With r²SCAN+U+rVV10, we obtain for orthorhombic VO2F3 in #63 an average volume per atom of 13 Å³/atom. Calculations on rhombohedral ScZnCuTl2Te4 in #160 (temperature: 600, bands: hse06, carriers: holes, doping: 19) with derived from AMSET without the carriers' screening of phonons (r²SCAN's bands fitted to HSE06's, with spin-orbit coupling), and from the phonons' Boltzmann equation (r²SCAN) yield a maximum p-type thermoelectric figure of merit at 600 K (κL scaled from 300 K) of 0.63.